Calculated properties

We ran r²SCAN on CaGe (Cmcm) and found that its net magnetic moment is 0.00 μB per atom. We ran HSE06 on ZrTiO<sub>4</sub> (P2/c) and found that its net magnetic moment is 0.00 μB per atom.